Calculated properties

Crystal; Theory; Remark; Result
RhIn on top of InGaAs2(110); r2SCAN with HSE06 band edges; this method failed its lab check; "electron barrier 0.12 eV; hole barrier 0.40 eV"
Pnma FeB(001) on R-3c NaNO3(11-20); r2SCAN+rVV10 with HSE06 band edges; this method failed a lab check: a barrier's change between two metals on one substrate; "electron barrier 2.03 eV; hole barrier 3.10 eV"
PbZrO3–BaZr0.75Ti0.25O3 heterointerface, coherently strained to (001)-oriented PbZrO3; a dielectric-dependent hybrid with spin–orbit coupling; this method failed a lab check: barrier for electrons; electron barrier from the first layer into the second -0.168 eV
P63/mmc InGaO3(11-20) on P4/nmm SrHCl(001); r2SCAN+rVV10 with HSE06 band edges; -; "valence offset (film less substrate) -0.46 eV; conduction offset (film less substrate) -2.20 eV"
HfO2(001) (Pbca) with a Tl2PtCl6(100) (Fm-3m) overlayer; r2SCAN+rVV10; -; "work of separation 0.28 J/m²; shortest distance across 2.67 Å; interface dipole -0.88 eV"
RbDyS2(0001) (R-3m) with a Pt2Si3(0001) (P6_3/mmc) overlayer; r2SCAN+rVV10; -; "shortest distance across 3.60 Å; interface dipole 2.62 eV"
MoIr on top of SiGe(100); r2SCAN with HSE06 band edges; this method failed its lab check; "electron barrier 0.86 eV; hole barrier 0.17 eV"
MoO3(100) (Pnma) with a NbTe2(20-1) (C2/m) overlayer; r2SCAN+rVV10; -; "shortest distance across 3.08 Å; interface dipole -1.54 eV"
BiI3/In2Se3-tet heterobilayer; HSE06 with r2SCAN's spin-orbit shift; -; "calculated lower sheet's gap 1.504 eV; calculated upper sheet's gap 2.164 eV"
Fe3Rh on ZrO2; r2SCAN with HSE06 band edges; "a learned potential made the glass; doubtful"; hole barrier 3.51 eV
Cmce P(010) on C2/m HgCdO2(11-1); r2SCAN+rVV10 with HSE06 band edges; -; "valence offset (film less substrate) 1.24 eV; conduction offset (film less substrate) -0.22 eV"
P-3m1 Sb2Te(0001) on Pm-3m RuAl(110); r2SCAN+rVV10; -; "work of separation 1.75 J/m²; shortest distance across 2.57 Å; contact potential -0.65 eV"
GaP(100) (F-43m)/WO3(001) (P4/nmm) heterointerface; r2SCAN+rVV10 with HSE06 band edges; -; "valence offset (film less substrate) 1.70 eV; conduction offset (film less substrate) 2.24 eV"
Zr0.8Ho0.2O1.9 on top of 4H-SiC; dielectric-dependent PBE0; "a learned potential made the glass; 4f levels left out"; calculated insulator gap 5.679 eV
V3Si on diamond(110); r2SCAN with HSE06 band edges; this method failed its lab check; "electron barrier 4.06 eV; hole barrier 1.24 eV"
Ru(10-10) (P6_3/mmc)/SiC(110) (F-43m) interface; r2SCAN+rVV10 with HSE06 band edges; this method failed a lab check: a barrier's change between two metals on one substrate; "electron barrier 0.77 eV; hole barrier 1.45 eV"
interface between Rh(111) and CoSi(001); r2SCAN+rVV10; this method failed its lab check; "work of separation 4.38 J/m²; work of adhesion (at most twice the metal's surface energy) 4.38 J/m²; contact angle 50 degrees"
MoS2(0001) (R3m) with a ZrN(100) (Fm-3m) overlayer; r2SCAN+rVV10; -; "shortest distance across 2.80 Å; interface dipole -2.52 eV"
HfRu(110) (Pm-3m) with an YMg(110) (Pm-3m) overlayer; r2SCAN+rVV10; -; "work of separation 3.07 J/m²; shortest distance across 2.82 Å; contact potential -0.70 eV"
interface between In(101) and NbC(110); r2SCAN+rVV10; -; "work of separation 2.37 J/m²; work of adhesion (at most twice the metal's surface energy) 1.03 J/m²; contact angle 0 degrees; spacing 2.21 Å"
CuGaTe2(110) (I-42d)/CuAlTe2(110) (I-42d) heterointerface; r2SCAN+rVV10 with HSE06 band edges; this method missed its lab check; conduction offset (film less substrate) -0.61 eV
TiAl(110) (P4/mmm)/InGaN2(100) (Pmc2_1) [wurtzite (11-20)] interface; r2SCAN+rVV10 with HSE06 band edges; this method failed a lab check: a barrier's change between two metals on one substrate; "electron barrier -0.34 eV; hole barrier 1.93 eV"
interface between Zr(0001) and HfSiO4(100); r2SCAN+rVV10 with HSE06 band edges; -; electron barrier 2.23 eV
Ti0.6Ca0.4O1.16N0.29 on top of GaN; r2SCAN with hybrid band edges; "a learned potential made the glass; this method failed a lab check: barrier for electrons"; electron barrier 1.071 eV
ZnGeP2(110) (I-42d)/ZnTe(110) (F-43m) heterointerface; r2SCAN+rVV10 with HSE06 band edges; -; "valence offset (film less substrate) 0.40 eV; conduction offset (film less substrate) 0.23 eV"
Tl(0001)/1L-SnS2 junction; r2SCAN+rVV10 with HSE06 band edges; this method failed a lab check: a barrier's change between two contacts, against spectra; "electron barrier 0.158 eV; hole barrier 2.306 eV"
Zn3Ni on amorphous HfO2; r2SCAN with HSE06 band edges; "a learned potential made the glass; doubtful"; hole barrier 3.926 eV
Cmcm VB(010) on I4/mcm TiSb2(110); r2SCAN+rVV10; -; "work of separation 3.22 J/m²; shortest distance across 2.41 Å; contact potential -0.97 eV"
W3Al on amorphous ZrO2; DFT (r2SCAN); a learned potential made the glass; "work function of the parted electrode 4.183 eV; unrelaxed work of separation 2.587 J/m²"
NaMgF3(001) (Pnma)/LaGaO3(001) (Pnma) heterointerface; r2SCAN+rVV10 with HSE06 band edges; -; "valence offset (film less substrate) -3.00 eV; conduction offset (film less substrate) 1.10 eV"
Fm-3m CrN(100) on Pm-3m UO3(100); r2SCAN+rVV10 with HSE06 band edges; -; "valence offset (film less substrate) 0.82 eV; conduction offset (film less substrate) 0.11 eV"
Ta2Zr2O9 on top of Ge; r2SCAN with hybrid band edges; "a learned potential made the glass; this method failed its lab check"; "electron barrier 1.91 eV; hole barrier 3.024 eV"